Task: estimate the DFT (r2SCAN) result for cubic Pd3Ga7 intermetallic (space group Im-3m).
Answer: average volume per atom 17 Å3/atom

Q: What does DFT (r2SCAN) give for monoclinic TlHPO3 (space group P21/c)?
A: The average volume per atom is 15 Å3/atom.